DFT results

BaLaCuTe₃ [Pnma] by the study of doping limits (r2SCAN, against HSE06's band edges) → n-type doping limit (E_CBM − EF) 0.25 eV, p-type pinning energy relative to the VBM 0.09 eV
Ag₈Zn₃Sc₄VF₂₈ [P1̄] by DFT-r2SCAN → bulk modulus B 66 GPa
GdMoO₄F [P2₁/c] by DFT-r2SCAN → volume 14.5 Å³/atom
eta-carbide W₃Fe₃C by DFT-r2SCAN → modulus of rigidity 132 GPa, E 339 GPa